First-principles data

formula, symmetry, case, method, remark, κ_lat(200 K) [W/(m·K)], κ_lat(400 K) [W/(m·K)], κ_lat(600 K) [W/(m·K)]
4H-SiC, "P6_3mc, hexagonal", "fluorine dopant on a carbon site, 4H stacking, hexagonal C position, Q = -1, F relaxed off-centre, free-carrier scattering not included, N_def = 1·10²⁰ cm⁻³, orientation-averaged", HSE06 (partly with r²SCAN force constants) + T-matrix and Boltzmann transport, "the same calculation in r2SCAN missed its lab check on dopants that give free carriers; the defect's scattering is probably a little low; from a small supercell, whose images affect the defect strongly", 285, 127, 88.5